First-principles data

With r2SCAN+U, we obtain for the (110) surface of Ca6MoO8 in I4/mmm (ending in Ca2MoO4 over O and, on the other side, ending in O over Ca4O2) an average surface energy of 0.84 J/m2, an energy of occupied surface states above the valence band maximum of 0.50 eV and an isotropic part of the mean tensile surface stress of 1.5 N/m.

With r2SCAN+rVV10, we obtain for the (010) surface plane of C14H18Cu2N2O14 in P-1 (terminated by H (out of HO), with CH (out of CuCHO), 2 H, C, HO2N, 2 H, ON (out of HO2N), C, a half-occupied layer of H and CuCHO beneath and, on the other side, terminated by a half-occupied layer of H, with HO (out of HO2N), CuO (out of CuCHO), O, HO, O (out of HO) and 2 C beneath) an average surface energy of 0.30 J/m2 and an isotropic part of the mean tensile surface stress of 0.1 N/m.

Calculations on the niobium vacancy (V_Nb) in KCu2NbSe4 in Ama2 (under the most favorable growth conditions for the defect) with r2SCAN+rVV10 with HSE06 band edges yield a ΔEf(q = +1) with the Fermi energy at the VBM of 1.07 eV, a ΔEf(q = 0) with the Fermi energy at the VBM of 1.62 eV, a ΔEf(q = -1) with the Fermi energy at the VBM of 2.70 eV, a ΔEf(q = -3) with the Fermi energy at the VBM of 6.26 eV, a ΔEf(q = -4) with the Fermi energy at the VBM of 8.92 eV and a ΔEf(q = -5) with the Fermi energy at the VBM of 11.51 eV.

With r2SCAN, we obtain for the (0001) surface plane of MgZn2-type SmOs2 (terminated by a half-occupied layer of Os, with Sm beneath) an outward displacement of the outermost Os atoms relative to the slab centre of -0.50 Å.